Crystal, Space group, Case, Theory, Remark, Result
"bare, unpassivated (111) Cu2O", -, "Si atom (in H8NSi3; bonded to 3 H and N) of reacted trisilylamine (split into H8NSi3 (on Cu and O) and H (on Cu)), areal coverage of 0.81 per square nanometer", HSE06 ΔSCF on r2SCAN+rVV10 geometries, "its lab check passed, but had no case like this; another termination may be more stable; the surface is metastable, as it has a lower form; other products may be lower", "Si 2p3/2 core ionization energy (relative to the vacuum level of the surface with no adsorbate, calibrated using one experimental peak) 106.57 eV"
N(CH3)2* → CH3NCH2* + H* on Al-terminated θ-CuAl2(001) with 13.7 O/nm² preadsorbed, -, supercell area of 1.46 nm², rev-vdW-DF2, "the layer has a lower arrangement that the search missed; the barrier may be too high, as the path starts above the reactants' lowest state; the surface itself rearranges; counts from the reactant's rearranged layer; the top may be too high, as its layer is in a higher form than the reactant's; may include a further rebuilding of the surface", breaking C-H bond distance at the TS 1.66 Å; magnitude of the TS imaginary frequency with the slab atoms held fixed 253 cm^-1; q_Bader(ads) at the TS -0.76 e; change in forward activation energy on including zero-point energy -0.15 eV
TiN, "Fm-3m, no. 225", "atomic oxygen adsorbed on the (100) surface, unreconstructed, with the step along [010], on the vicinal (501) surface with terraces 10.5 Å wide, one O per 8.4 Å of step, with O at the step, bonded to 1 N of the terrace, 1 Ti of the step's foot and 1 Ti of the terrace", DFT (PBEsol), not checked against measurements; on a coarse k-mesh; may be a saddle, energy relative to the most stable step site 3.24 eV
zinc-blende InP, F-43m, "Ni on In's site, in its lowest form at each charge", DD-r2SCAN, -, "relaxation volume of the defect with charge 0 -19.1 Å^3; biaxial strain coefficient of the formation energy, (001) plane, tensile strain positive, charge state q = 0 77 meV/%; ∂E_form/∂ε for [110] uniaxial loading with free lateral relaxation, tensile strain positive, charge 0 38 meV/%"
polar orthorhombic (Pca21) HfO2 with Tm on 6.25% of the cation sites and compensating vacancies on 1.56% of the O sites, -, "stress-free, one quasi-random Hf30Tm2O63 cell, uniform polarization reversal with oxygen crossing the cation planes, through Pbcm", r2SCAN+rVV10, 4f levels left out, volume per cation at the transition state 32.68 Å^3; theoretical band gap (at the transition state) 3.70 eV
amorphous In-Ga-Zn oxide (In:Ga:Zn = 1:3:6), -, "Zn atom (bonded to 4 O; 3.30 Å from the defect) at an O vacancy with one H 3.6 Å away (charge -1; as H on metal; the missing O was bonded to 4 Zn; the metals nearest to the vacant site are Zn at 1.6 Å, In at 1.6 Å, Zn at 1.9 Å, Zn at 3.3 Å and Zn at 3.5 Å)", HSE06 on r2SCAN geometries, "such values missed their lab check; a learned potential made the glass; metals trap two of the electrons, and in HSE06 such forms are almost never as stable as charge +1", C_Q(⁶⁷Zn) -15.3 MHz
MgZnSe2, "P-4m2, no. 115", "Cr in an interstitial position (Cr_i), ordered alloy, under the most favorable growth conditions for the defect, Δμ_Cr = 0 eV relative to the elemental phase", r2SCAN+rVV10 with HSE06 band edges, a lower state may be missing; the defect may not keep this charge in a larger cell; an unsure finite-size correction; not checked against measurements, "formation energy (charge +4, Fermi level at VBM) -0.31 eV"
reactant complex (RC) of the protolysis W(CH3)5(NH2)(g) + NH3(g) → W(CH3)4(NH2)2(g) + CH4(g), -, S = 0, ωB97X-D3(BJ), -, W–C distance (bond broken in the reaction) 2.24 Å; Mayer bond order (MBO) of the W–C bond cleaved during the reaction 1.00; H–N distance (bond broken in the reaction) 1.01 Å; Mayer bond order (MBO) of the H–N bond cleaved during the reaction 0.95; d(W–N) for the bond formed by the reaction 2.31 Å; MBO(W–N) for the bond formed during the reaction 0.48